First-principles data

r2SCAN run on Ta5As4 (I4/m) finished: phonon-limited resistivity at room temperature along the most conductive direction (r2SCAN) = 29.04 micro-ohm cm, ratio of the largest to the smallest principal resistivity calculated with r2SCAN = 2.41, phonon-limited resistivity at 77 K from the Ziman formula (r2SCAN) = 7.32 micro-ohm cm, phonon-limited (1/ρ)(dρ/dT) at room temperature from r2SCAN = 0.363 % per K, τ_Drude (300 K, r2SCAN) = 15.0 fs, ħω_p (r²SCAN) = 2.62 eV
r2SCAN run on Au2C2Ti3 (R-3m) finished: phonon-limited resistivity at room temperature along the most conductive direction (r2SCAN) = 31.95 micro-ohm cm, ratio of the largest to the smallest principal resistivity calculated with r2SCAN = 2, phonon-limited resistivity at 77 K from the Ziman formula (r2SCAN) = 6.17 micro-ohm cm, temperature coefficient of resistivity (TCR) due to electron-phonon scattering at room temperature = 0.394 % per K, τ_Drude (300 K, r2SCAN) = 12.4 fs, ħω_p (r²SCAN) = 3.21 eV
r2SCAN run on GaNb2Sb3 (P-4m2) finished: phonon-limited resistivity at room temperature along the most conductive direction (r2SCAN) = 47.18 micro-ohm cm, ratio of the largest to the smallest principal resistivity calculated with r2SCAN = 1.79, phonon-limited resistivity at 77 K from the Ziman formula (r2SCAN) = 8.22 micro-ohm cm, phonon-limited (1/ρ)(dρ/dT) at room temperature from r2SCAN = 0.365 % per K, τ_Drude (300 K, r2SCAN) = 26.4 fs, ħω_p (r²SCAN) = 1.83 eV
r2SCAN run on BPt2Y (P6_222) finished: phonon-limited resistivity at room temperature along the most conductive direction (r2SCAN) = 42.83 micro-ohm cm, ratio of the largest to the smallest principal resistivity calculated with r2SCAN = 2.32, phonon-limited resistivity at 77 K from the Ziman formula (r2SCAN) = 12.03 micro-ohm cm, temperature coefficient of resistivity (TCR) due to electron-phonon scattering at room temperature = 0.382 % per K, τ_Drude (300 K, r2SCAN) = 27.1 fs, ħω_p (r²SCAN) = 1.62 eV
r2SCAN run on YHg (Pm-3m) finished: phonon-limited resistivity at room temperature along the most conductive direction (r2SCAN) = 31.93 micro-ohm cm, ratio of the largest to the smallest principal resistivity calculated with r2SCAN = 1, phonon-limited resistivity at 77 K from the Ziman formula (r2SCAN) = 7.08 micro-ohm cm, phonon-limited (1/ρ)(dρ/dT) at room temperature from r2SCAN = 0.341 % per K, τ_Drude (300 K, r2SCAN) = 6.5 fs, ħω_p (r²SCAN) = 4.87 eV
r2SCAN run on CCeRu3 (Pm-3m) finished: phonon-limited resistivity at room temperature along the most conductive direction (r2SCAN) = 16.31 micro-ohm cm, ratio of the largest to the smallest principal resistivity calculated with r2SCAN = 1, phonon-limited resistivity at 77 K from the Ziman formula (r2SCAN) = 2.66 micro-ohm cm, temperature coefficient of resistivity (TCR) due to electron-phonon scattering at room temperature = 0.36 % per K, τ_Drude (300 K, r2SCAN) = 16.3 fs, ħω_p (r²SCAN) = 4.29 eV
r2SCAN run on CaNi2B2N (I4/mmm) finished: phonon-limited resistivity at room temperature along the most conductive direction (r2SCAN) = 24.31 micro-ohm cm, ratio of the largest to the smallest principal resistivity calculated with r2SCAN = 1.29, phonon-limited resistivity at 77 K from the Ziman formula (r2SCAN) = 2.01 micro-ohm cm, temperature coefficient of resistivity (TCR) due to electron-phonon scattering at room temperature = 0.46 % per K, τ_Drude (300 K, r2SCAN) = 8.2 fs, ħω_p (r²SCAN) = 4.77 eV
r2SCAN run on LiTl2Y (Fm-3m) finished: phonon-limited resistivity at room temperature along the most conductive direction (r2SCAN) = 21.24 micro-ohm cm, ratio of the largest to the smallest principal resistivity calculated with r2SCAN = 1, phonon-limited resistivity at 77 K from the Ziman formula (r2SCAN) = 4.71 micro-ohm cm, phonon-limited (1/ρ)(dρ/dT) at room temperature from r2SCAN = 0.342 % per K, τ_Drude (300 K, r2SCAN) = 9.4 fs, ħω_p (r²SCAN) = 4.96 eV
r2SCAN run on CoTe2Tl (P-3m1) finished: phonon-limited resistivity at room temperature along the most conductive direction (r2SCAN) = 46.91 micro-ohm cm
r2SCAN run on CuGaPdPt (P4/nmm) finished: phonon-limited resistivity at room temperature along the most conductive direction (r2SCAN) = 5.95 micro-ohm cm, ratio of the largest to the smallest principal resistivity calculated with r2SCAN = 1.38, phonon-limited resistivity at 77 K from the Ziman formula (r2SCAN) = 1.41 micro-ohm cm, phonon-limited (1/ρ)(dρ/dT) at room temperature from r2SCAN = 0.349 % per K, τ_Drude (300 K, r2SCAN) = 19.0 fs, ħω_p (r²SCAN) = 5.95 eV
r2SCAN run on BP2Tc3Ti3 (P-62m) finished: phonon-limited resistivity at room temperature along the most conductive direction (r2SCAN) = 29.29 micro-ohm cm, ratio of the largest to the smallest principal resistivity calculated with r2SCAN = 1.87, phonon-limited resistivity at 77 K from the Ziman formula (r2SCAN) = 3.45 micro-ohm cm, temperature coefficient of resistivity (TCR) due to electron-phonon scattering at room temperature = 0.41 % per K, τ_Drude (300 K, r2SCAN) = 36.0 fs, ħω_p (r²SCAN) = 1.79 eV
r2SCAN run on HfIr2Zn (Fm-3m) finished: phonon-limited resistivity at room temperature along the most conductive direction (r2SCAN) = 8.38 micro-ohm cm, ratio of the largest to the smallest principal resistivity calculated with r2SCAN = 1, phonon-limited resistivity at 77 K from the Ziman formula (r2SCAN) = 1.54 micro-ohm cm, phonon-limited (1/ρ)(dρ/dT) at room temperature from r2SCAN = 0.352 % per K, τ_Drude (300 K, r2SCAN) = 99.9 fs, ħω_p (r²SCAN) = 2.42 eV
r2SCAN run on H3NaPt (Pm-3m) finished: phonon-limited resistivity at room temperature along the most conductive direction (r2SCAN) = 1.27 micro-ohm cm, ratio of the largest to the smallest principal resistivity calculated with r2SCAN = 1, phonon-limited electrical resistivity at 77 K from the Ziman formula = 0.05 micro-ohm cm, phonon-limited (1/ρ)(dρ/dT) at room temperature from r2SCAN = 1 % per K, τ_Drude (300 K, r2SCAN) = 62.9 fs, ħω_p (r²SCAN) = 7.82 eV
r2SCAN run on HoIn2Li (Cmcm) finished: phonon-limited resistivity at room temperature along the most conductive direction (r2SCAN) = 22.67 micro-ohm cm, ratio of the largest to the smallest principal resistivity calculated with r2SCAN = 1.66, phonon-limited electrical resistivity at 77 K from the Ziman formula = 5.56 micro-ohm cm, phonon-limited (1/ρ)(dρ/dT) at room temperature from r2SCAN = 0.351 % per K, τ_Drude (300 K, r2SCAN) = 10.9 fs, ħω_p (r²SCAN) = 3.97 eV
r2SCAN run on NSnZr2 (P6_3/mmc) finished: phonon-limited resistivity at room temperature along the most conductive direction (r2SCAN) = 15.73 micro-ohm cm
r2SCAN run on CdLi2NaTl2 (P4/mmm) finished: phonon-limited resistivity at room temperature along the most conductive direction (r2SCAN) = 15.20 micro-ohm cm
r2SCAN run on H3Li3Pd (P4/mmm) finished: phonon-limited resistivity at room temperature along the most conductive direction (r2SCAN) = 10.90 micro-ohm cm, ratio of the largest to the smallest principal resistivity calculated with r2SCAN = 100.16, phonon-limited resistivity at 77 K from the Ziman formula (r2SCAN) = 1.10 micro-ohm cm, temperature coefficient of resistivity (TCR) due to electron-phonon scattering at room temperature = 0.583 % per K, τ_Drude (300 K, r2SCAN) = 48.2 fs, ħω_p (r²SCAN) = 2.50 eV
r2SCAN run on AlB2Ti2 (P6_3/mmc) finished: phonon-limited resistivity at room temperature along the most conductive direction (r2SCAN) = 11.66 micro-ohm cm, ratio of the largest to the smallest principal resistivity calculated with r2SCAN = 3.53, phonon-limited resistivity at 77 K from the Ziman formula (r2SCAN) = 0.90 micro-ohm cm, temperature coefficient of resistivity (TCR) due to electron-phonon scattering at room temperature = 0.44 % per K, τ_Drude (300 K, r2SCAN) = 21.6 fs, ħω_p (r²SCAN) = 3.85 eV
r2SCAN run on CaYPd4Au2 (I4/mmm) finished: phonon-limited resistivity at room temperature along the most conductive direction (r2SCAN) = 4.34 micro-ohm cm, ratio of the largest to the smallest principal resistivity calculated with r2SCAN = 1.23, phonon-limited resistivity at 77 K from the Ziman formula (r2SCAN) = 0.90 micro-ohm cm, phonon-limited (1/ρ)(dρ/dT) at room temperature from r2SCAN = 0.35 % per K, Drude relaxation time at room temperature = 49.4 fs, ħω_p (r²SCAN) = 4.46 eV
r2SCAN run on Heusler LiAg2In (Fm-3m) finished: phonon-limited resistivity at room temperature along the most conductive direction (r2SCAN) = 7.60 micro-ohm cm, ratio of the largest to the smallest principal resistivity calculated with r2SCAN = 1, phonon-limited resistivity at 77 K from the Ziman formula (r2SCAN) = 1.62 micro-ohm cm, phonon-limited (1/ρ)(dρ/dT) at room temperature from r2SCAN = 0.35 % per K, τ_Drude (300 K, r2SCAN) = 9.3 fs, ħω_p (r²SCAN) = 8.32 eV
r2SCAN run on La3OSn (Pm-3m) finished: phonon-limited resistivity at room temperature along the most conductive direction (r2SCAN) = 43.35 micro-ohm cm, ratio of the largest to the smallest principal resistivity calculated with r2SCAN = 1, phonon-limited resistivity at 77 K from the Ziman formula (r2SCAN) = 8.62 micro-ohm cm, phonon-limited (1/ρ)(dρ/dT) at room temperature from r2SCAN = 0.35 % per K, τ_Drude (300 K, r2SCAN) = 5.0 fs, ħω_p (r²SCAN) = 4.73 eV
r2SCAN run on N2SSc3 (P6_3/mmc) finished: phonon-limited resistivity at room temperature along the most conductive direction (r2SCAN) = 11.98 micro-ohm cm, ratio of the largest to the smallest principal resistivity calculated with r2SCAN = 32.73, phonon-limited resistivity at 77 K from the Ziman formula (r2SCAN) = 0.67 micro-ohm cm, phonon-limited (1/ρ)(dρ/dT) at room temperature from r2SCAN = 0.481 % per K, τ_Drude (300 K, r2SCAN) = 22.7 fs, ħω_p (r²SCAN) = 3.49 eV
r2SCAN run on InRhTe2 (P-3m1) finished: phonon-limited resistivity at room temperature along the most conductive direction (r2SCAN) = 32.86 micro-ohm cm, ratio of the largest to the smallest principal resistivity calculated with r2SCAN = 1.92, phonon-limited resistivity at 77 K from the Ziman formula (r2SCAN) = 8.41 micro-ohm cm, phonon-limited (1/ρ)(dρ/dT) at room temperature from r2SCAN = 0.34 % per K, Drude relaxation time at room temperature = 10.3 fs, ħω_p (r²SCAN) = 3.48 eV
r2SCAN run on Ir2P (Fm-3m) finished: phonon-limited resistivity at room temperature along the most conductive direction (r2SCAN) = 3.83 micro-ohm cm